## rock-salt MgSe (Fm-3m)
DFT-PBEsol results
volume: 20.2 Å³/atom

## CaMg2S3 (Immm)
DFT-PBEsol results
volume: 19.1 Å³/atom

## Mg3TaTi2Os6 (Cmmm)
DFT (r2SCAN) results
volume: 15.0 Å³/atom

## WCo8 (I4/mmm)
MACE-MPA-0 (machine-learned potential) results
volume: 11.2 Å³/atom